* germanium monotelluride in R3m, polar rhombohedral structure, shear along [-12-10] on (0001), other stresses fully relaxed: r2SCAN d_min(Ge–Te) at peak stress (neighbor pairs of the unstrained lattice) 2.78 Å, maximum Ge–Te bond length at peak stress (bonds as defined in the unstrained crystal) 3.42 Å